1. monoclinic Ni2Ge3O8 [C2/m]: r2SCAN+U modulus of rigidity (G) 80.1 GPa, Young's modulus of elasticity 207 GPa, Poisson ratio 0.29, D_calc 5.79 g/cm3, bulk modulus 158 GPa, universal elastic anisotropy (AU) 1.3
2. monoclinic HgYbK2F6 [C2]: DFT (r2SCAN) ΔEf -2.98 eV/atom
3. orthorhombic AlY4Ge8 [Pmm2]: DFT (r2SCAN) Ge 4p electron count per atom (filled states) 2.7, mean energy of the filled germanium 4p states measured from the Fermi level -3.08 eV
4. monoclinic Ba4SbAsBr2 [P2/m]: r2SCAN + spin-orbit coupling electronic band gap at the r2SCAN+SOC level 1.05 eV